Computed values

## clean ZrN(100) with adsorbed OH, coverage 0.73 per nm², intact
RPBE results
remark: the program warned about an electronic state
shortest bond from adsorbate O to surface Zr: 2.03 Å